DFT results

| Crystal | Space group | System | Theory | Result |
|---|---|---|---|---|
| La2PdCoSi4 | Amm2 | at 16 GPa | GGA-PBEsol | N(E) within ~0.2 eV of E_F 0.344 states/eV per atom |
| Cd3B2Pb3C2 | P-6m2, no. 187 | at the lattice parameters of Cd3B2Ge3C2 | r²SCAN | N(E) within ~0.2 eV of E_F 0.268 states/eV per atom |
| NiPd | P-6m2, no. 187 | - | GGA-PBE | N(E) within ~0.2 eV of E_F 2.030 states/eV per atom; mean Fermi velocity ⟨v_F⟩ 2.075 10⁵ m/s; spin polarization near the Fermi level -82.60 %; maximum site-projected spin moment 0.864 Bohr magnetons |
| CdSiSe2 | P-6m2, no. 187 | - | rSCAN | N(E) within ~0.2 eV of E_F 0.222 states/eV per atom |